Calculated properties

We ran r2SCAN+D3(BJ)-ATM+SOC on a freestanding sheet of IrPS3Se [C2/m, monoclinic] (2 layers) and found that its valence band maximum below the vacuum level is 5.83 eV.